4Hb-TaS2 (space group P63/mmc) by r2SCAN, from the Fermi surface -> mean plasma frequency 3.53 eV
cubic GaO3Sr (space group #221) by r2SCAN, from the Fermi surface -> mean plasma frequency 2.80 eV
monoclinic Dy5S7 (space group #12) by r2SCAN+rVV10, from the Fermi surface -> mean plasma frequency 2.24 eV
orthorhombic AlCu3Te4 (space group #31) by r2SCAN, from the Fermi surface -> mean plasma frequency 2.93 eV